With HSE06 on r2SCAN geometries, we obtain for an O atom (bonded to 1 Ga and 3 Zn; to 1 In, 1 Ga and 3 Zn without the defect; 2.77 Å from the defect) at an O vacancy (charge +2; the missing O was bonded to 2 In, 1 Ga and 1 Zn; nearest metals Ga at 2.2 Å, Zn at 2.4 Å, In at 2.4 Å, In at 3.0 Å and Zn at 3.4 Å) in amorphous InGaZnO4 (a-InGaZnO4) (remark: such values missed their lab check; a learned potential made the glass) a C_Q(¹⁷O) of 2.47 MHz.